Compound  Symmetry  Theory  Transition-state energy for CO dissociation (MLIP energies and geometries) [eV]  Adsorption energy of intact CO from a machine-learned potential, with geometries optimized by the same potential [eV]  Machine-learned force field (MLFF) energy of side-by-side CO dissociation products at MLFF-optimized geometries [eV]
TbNi3CuIn(10-11) surface  #160  PET-MAD  -1.27  -2.58  -2.33